DFT results

Calculations on Ba₆RhAu₂In [R3, no. 146] with DFT-r2SCAN yield a resistivity times mean free path along worst axis of 114 ×10⁻¹⁶ Ω m² and a spin polarisation of current of -40 %.
With DFT-r2SCAN, we obtain for the 197Au Mössbauer spectrum of Y3Au4Sn4 [Immm] a quadrupole splitting (Au) of -0.97 mm/s, a field gradient Vzz (Au) of -8.72 ×10²¹ V/m² and a field gradient's asymmetry (Au) of 0.55.